{"formula": "In3AlAs2Sb2", "sg": "Cmm2", "case": "ε_[010] = +0.5%, uniaxial", "xc": "BEEF-vdW", "remark": "doubtful: differences from other cells or methods may come from unequal k-meshes, smearings or other settings", "lowest optical phonon at the zone centre (negative if imaginary) [cm⁻¹]": 41.08}